Simulation summary

When one impact of a neutral 5 eV O atom on rearranged NH$_{2}$/NH-functionalized a-Si$_{3}$N$_{4}$ surface (incident along the normal, on a line that passes 1.12 Å from N 4.2 Å below the top and 0.41 Å from Si 5.2 Å below the top, slab at 0 K) is calculated with r²SCAN molecular dynamics (remark: the total energy wasn't well conserved; one trajectory, not a mean; a learned potential made the glass), the greatest recoil energy of any of the slab's Si atoms is 0.98 eV, the greatest recoil energy of any of the slab's N atoms is 1.49 eV and the greatest recoil energy of any of the slab's H atoms is 0.06 eV.